We ran r2SCAN+rVV10 shifted to the HSE06 gap on gold difluoride (Immm, orthorhombic) and found that its theoretical absorption onset relative to the band gap is 0.13 eV, its lowest photon energy with direct absorption coefficient α_dir ≥ 10 μm⁻¹ is 2.82 eV, its direct optical absorption coefficient α at λ = 589 nm is 0.00 per μm and its maximum theoretical PV efficiency for a 0.5-micrometer-thick absorber (direct absorption only) is 6.5 %.
We ran r2SCAN+U shifted to the HSE06 gap on MnRhTaO6 (P42nm) and found that its theoretical absorption onset relative to the band gap is 0.28 eV, its lowest photon energy with direct absorption coefficient α_dir ≥ 10 μm⁻¹ is 2.71 eV, its direct optical absorption coefficient α at λ = 589 nm is 0.00 per μm and its maximum theoretical PV efficiency for a 0.5-micrometer-thick absorber (direct absorption only) is 12.2 %.
We ran r2SCAN+rVV10 shifted to the HSE06 gap on BaZnMnSe3 (Cmcm) and found that its theoretical absorption onset relative to the band gap is 0.67 eV, its lowest photon energy with direct absorption coefficient α_dir ≥ 10 μm⁻¹ is 3.57 eV, its direct optical absorption coefficient α at λ = 589 nm is 0.00 per μm and its maximum theoretical PV efficiency for a 0.5-micrometer-thick absorber (direct absorption only) is 3.6 %.
We ran r2SCAN shifted to the HSE06 gap on EuMnOS (P63mc, hexagonal) and found that its theoretical absorption onset relative to the band gap is 0.08 eV, its lowest photon energy with direct absorption coefficient α_dir ≥ 10 μm⁻¹ is 1.84 eV, its direct optical absorption coefficient α at λ = 589 nm is 39 per μm and its maximum theoretical PV efficiency for a 0.5-micrometer-thick absorber (direct absorption only) is 26.6 %.
When ZrTiS6 (Pm) is calculated with r2SCAN+rVV10 shifted to the HSE06 gap, the theoretical absorption onset relative to the band gap is 0.20 eV, the lowest photon energy with direct absorption coefficient α_dir ≥ 10 μm⁻¹ is 2.26 eV, the direct optical absorption coefficient α at λ = 589 nm is 3.2 per μm and the maximum theoretical PV efficiency for a 0.5-micrometer-thick absorber (direct absorption only) is 24.0 %.
We ran r2SCAN+rVV10 shifted to the HSE06 gap on Cs2Pt3USe6 (Fmmm, orthorhombic) and found that its theoretical absorption onset relative to the band gap is 0.06 eV, its lowest photon energy with direct absorption coefficient α_dir ≥ 10 μm⁻¹ is 2.92 eV, its direct optical absorption coefficient α at λ = 589 nm is 1.4 per μm and its maximum theoretical PV efficiency for a 0.5-micrometer-thick absorber (direct absorption only) is 21.9 %.
When KUTaS6 (P312, trigonal) is calculated with r2SCAN+rVV10 shifted to the HSE06 gap, the theoretical absorption onset relative to the band gap is 0.14 eV, the lowest photon energy with direct absorption coefficient α_dir ≥ 10 μm⁻¹ is 2.30 eV, the direct optical absorption coefficient α at λ = 589 nm is 2.6 per μm and the maximum theoretical PV efficiency for a 0.5-micrometer-thick absorber (direct absorption only) is 23.0 %.
When Tl2Cr2TeS6 (C2/m, monoclinic) is calculated with r2SCAN shifted to the HSE06 gap, the theoretical absorption onset relative to the band gap is 0.32 eV, the lowest photon energy with direct absorption coefficient α_dir ≥ 10 μm⁻¹ is 1.57 eV, the direct optical absorption coefficient α at λ = 589 nm is 9.9 per μm and the maximum theoretical PV efficiency for a 0.5-micrometer-thick absorber (direct absorption only) is 23.3 %.
When CaCd2Sb2 (P-3m1, trigonal) is calculated with r2SCAN+rVV10 shifted to the HSE06 gap, the theoretical absorption onset relative to the band gap is 0.24 eV, the lowest photon energy with direct absorption coefficient α_dir ≥ 10 μm⁻¹ is 2.03 eV, the direct optical absorption coefficient α at λ = 589 nm is 12 per μm and the maximum theoretical PV efficiency for a 0.5-micrometer-thick absorber (direct absorption only) is 22.7 %.
We ran r2SCAN+rVV10 shifted to the HSE06 gap on CsCeScS5 (Cmcm) and found that its theoretical absorption onset relative to the band gap is 0.19 eV, its lowest photon energy with direct absorption coefficient α_dir ≥ 10 μm⁻¹ is 2.43 eV, its direct optical absorption coefficient α at λ = 589 nm is 2.3 per μm and its maximum theoretical PV efficiency for a 0.5-micrometer-thick absorber (direct absorption only) is 21.5 %.
We ran r2SCAN shifted to the HSE06 gap on TlAgMgF6 (P42nm, tetragonal) and found that its theoretical absorption onset relative to the band gap is 0.42 eV, its lowest photon energy with direct absorption coefficient α_dir ≥ 10 μm⁻¹ is 3.46 eV, its direct optical absorption coefficient α at λ = 589 nm is 0.00 per μm and its maximum theoretical PV efficiency for a 0.5-micrometer-thick absorber (direct absorption only) is 9.0 %.
We ran r2SCAN+U+rVV10 shifted to the HSE06 gap on MnFe2Br8 (C2/m) and found that its theoretical absorption onset relative to the band gap is 0.03 eV, its lowest photon energy with direct absorption coefficient α_dir ≥ 10 μm⁻¹ is 2.86 eV, its direct optical absorption coefficient α at λ = 589 nm is 0.00 per μm and its maximum theoretical PV efficiency for a 0.5-micrometer-thick absorber (direct absorption only) is 10.5 %.
When Ba2Cu2TeSF2 (P4mm, tetragonal) is calculated with r2SCAN shifted to the HSE06 gap, the theoretical absorption onset relative to the band gap is 0.38 eV, the lowest photon energy with direct absorption coefficient α_dir ≥ 10 μm⁻¹ is 3.27 eV, the direct optical absorption coefficient α at λ = 589 nm is 0.00 per μm and the maximum theoretical PV efficiency for a 0.5-micrometer-thick absorber (direct absorption only) is 9.4 %.
When ThUO4 (R-3m, rhombohedral) is calculated with r2SCAN+U shifted to the HSE06 gap, the theoretical absorption onset relative to the band gap is 0.04 eV, the lowest photon energy with direct absorption coefficient α_dir ≥ 10 μm⁻¹ is 5.41 eV, the direct optical absorption coefficient α at λ = 589 nm is 0.00 per μm and the maximum theoretical PV efficiency for a 0.5-micrometer-thick absorber (direct absorption only) is 8.9 %.
We ran r2SCAN+rVV10 shifted to the HSE06 gap on DyH2Br (R-3m, rhombohedral) (remark: 4f levels left out) and found that its theoretical absorption onset relative to the band gap is 0.32 eV, its lowest photon energy with direct absorption coefficient α_dir ≥ 10 μm⁻¹ is 2.71 eV, its direct optical absorption coefficient α at λ = 589 nm is 0.00 per μm and its maximum theoretical PV efficiency for a 0.5-micrometer-thick absorber (direct absorption only) is 7.4 %.
We ran r2SCAN shifted to the HSE06 gap on TlCuFeSe2 (I-4m2, tetragonal) and found that its theoretical absorption onset relative to the band gap is 0.50 eV, its lowest photon energy with direct absorption coefficient α_dir ≥ 10 μm⁻¹ is 1.93 eV, its direct optical absorption coefficient α at λ = 589 nm is 21 per μm and its maximum theoretical PV efficiency for a 0.5-micrometer-thick absorber (direct absorption only) is 17.5 %.